Simulation summary

wurtzite ZnO, lithium–nitrogen defect pair (Li_{Zn}–N_{O}), charge -1, spin 1/2, about C3v symmetry, nucleus: Zn with 4 O at 1.97 to 2.00 Å, 2.99 Å from the atom with the most spin by HSE06 (remark: the isotropic part lacks core polarization) => zinc-67 hyperfine interaction along the principal axis of weakest coupling -3.88 MHz, intermediate-magnitude principal value of the ⁶⁷Zn hyperfine tensor -4.80 MHz, largest-magnitude principal value of the ⁶⁷Zn hyperfine tensor -4.80 MHz
sapphire (Al2O3), magnesium–zinc defect pair (Mg_{Al}–Zn_{Al}), charge +1, spin 3/2, about C1 symmetry, nucleus: Zn with 5 O at 1.90 to 2.07 Å, part of the defect, 5.62 Å from the atom with the most spin by HSE06 (remark: the isotropic part lacks core polarization) => zinc-67 hyperfine interaction along the principal axis of weakest coupling -30.3 MHz, intermediate-magnitude principal value of the ⁶⁷Zn hyperfine tensor -30.9 MHz, largest-magnitude principal value of the ⁶⁷Zn hyperfine tensor -44.3 MHz